Computed values

At the PBEsol level, tetragonal Mg₂AsCl (P4/mmm, #123) shows a bulk modulus of 56 GPa.
At the PBEsol level, rhombohedral Zr₂Cr₃Ir (R3̄m, #166) shows a bulk modulus of 217 GPa.